At the r2SCAN level, an O atom (bonded to 2 Ga and 1 Zn at 1.83 to 2.05 Å) in amorphous Ga-Zn oxide (Ga:Zn = 1:2) (defect-free, quenched sample 5) (remark: such values missed their lab check; a learned potential made the glass) shows a quadrupole coupling C_Q of ¹⁷O of 4.55 MHz and a field-gradient asymmetry η of 0.75.

According to PBEsol, a single aluminum adatom at the B-type step edge, with its triangular microfacet, on iridium (111) (remark: the same calculation in r2SCAN+rVV10 missed its lab check on barriers) has a hopping barrier on the upper terrace of 0.264 eV, a hopping barrier along the step's foot of 0.307 eV, a barrier for descending the step by a hop, from its upper edge of 0.321 eV, a Ehrlich-Schwoebel barrier by a hop (descent saddle less terrace saddle) of 0.054 eV, a barrier for descending the step by exchange, from its upper edge of 0.755 eV and a Ehrlich-Schwoebel barrier by exchange (descent saddle less terrace saddle) of 0.488 eV.

At the DD-r2SCAN level, the (Sb$_{Si}$–Cl$_{i}$) defect complex in diamond cubic Si (charge-state-specific ground-state geometry) shows a relaxation volume (charge 0) of 29.5 Å³, a slope of the formation energy with tensile biaxial strain in the (001) plane (charge 0, minimum over orientations) of -245 meV/%, a slope of the formation energy with tensile biaxial strain in the (001) plane (charge 0, maximum over orientations) of -211 meV/%, a slope of the formation energy with tensile strain under uniaxial stress along [110] (charge 0, minimum over orientations) of -187 meV/% and a slope of the formation energy with tensile strain under uniaxial stress along [110] (charge 0, maximum over orientations) of -41 meV/%.

According to HSE06-D3(BJ)//r2SCAN+rVV10, the reaction O-SiH(NMe2)2* + H2O → O-SiH(NMe2)(OH)* + HNMe2 (co-reactant's ligand exchange; following O-H* + SiH(NMe2)3 → O-SiH(NMe2)2* + HNMe2; the grafted Si is bonded to one O of the surface) on hydroxylated m-HfO$_{2}$($\bar{1}$11) (2.3 terminal OH nm⁻², 2.3 bridging OH nm⁻²) (A$_{cell}$ = 1.31 nm²) has a theoretical gap of the thin slab with its surface states (before the step) of 4.57 eV, a highest occupied level of the slab (before the step, relative to vacuum) of -5.86 eV, a lowest unoccupied level of the slab (before the step, relative to vacuum) of -1.28 eV, a theoretical gap of the thin slab with its surface states (at the transition state) of 4.93 eV, a theoretical gap of the thin slab with its surface states (after the step, with any gaseous product gone) of 5.49 eV and a highest occupied level of the slab (after the step, with any gaseous product gone, relative to vacuum) of -7.03 eV.

At the ωB97M-V/SMD//B3LYP-D4 level, the aqueous cleavage of the Si-O bond of SiF3-OSiH3 (a cluster model of SiO2) by H2O2 (keeping its O-O bond) (3 further explicit waters, etchant at 1 mol/L, associative path) (remark: this method missed its lab check) shows a Gibbs energy of the reactant complex relative to the separated reactants (25 °C) of 28.7 kJ/mol, a Gibbs energy of the first transition state relative to the separated reactants (Si-O forms, 25 °C) of 35.8 kJ/mol, a Gibbs energy of the first intermediate relative to the separated reactants (adduct, 25 °C) of 18.7 kJ/mol, a Gibbs energy of the second transition state relative to the separated reactants (H transfer, 25 °C) of 33.0 kJ/mol, a Gibbs energy of the second intermediate relative to the separated reactants (adduct, 25 °C) of 21.7 kJ/mol and a Gibbs energy of the third transition state relative to the separated reactants (Si-O forms and H transfer, 25 °C) of 52.8 kJ/mol.

At the LAK on r2SCAN geometries level, an O vacancy with one H 3.0 Å away (charge 0; as H on metal; the missing O was bonded to 2 Ga and 2 Zn; the metals nearest to the vacant site are Ga at 1.9 Å, Zn at 2.1 Å, Ga at 2.1 Å, Zn at 3.2 Å and Ga at 3.2 Å) in Ga-Zn-O in the amorphous phase (Ga:Zn at. ratio 2:1) (remark: not checked against measurements; a learned potential made the glass; this form is never the stable one in HSE06) shows a standard deviation of the whole ESR pattern from In, Ga and H hyperfine splittings of 95.6 mT, a standard deviation of the whole ESR pattern from In, Ga and H hyperfine splittings (without the nucleus that adds most) of 3.1 mT and a participation ratio of the spin (as a share of a cell of about 170 atoms) of 0.035.

According to LAK on r2SCAN geometries, heavily doped InGaZnO$_{4}$ (R3m) in which 3.1×10²¹ antimony atoms per cm³ replace 25% of the gallium atoms (ordered uncharged dopants of point symmetry m, crystal with separate gallium and zinc layers, r2SCAN-optimized lattice of the undoped material, spin-orbit effects ignored) (remark: not checked against measurements) has a dopant scattering potential for electrons (rms matrix element times cell volume, between states 1.12 Å⁻¹ apart and 2.69 eV from the band edge) of 68 eV Å³.

At the PBEsol level, Co_Ti at the coincidence-site interface between C54 TiSi$_{2}$(001) and 3C-SiC(111) terminated by Si (1 solute atom/0.59 nm², supercell matching 3:7 surface cells, rotation θ = 10.7°, ε(SiC) = 1.6%, 1%, with a < b < c) (remark: not checked against measurements; an idealized interface, with no sites tried inside the SiC) shows a segregation energy from a substitutional site in bulk TiSi2 (negative if bound) (most stable site) of -1.36 eV.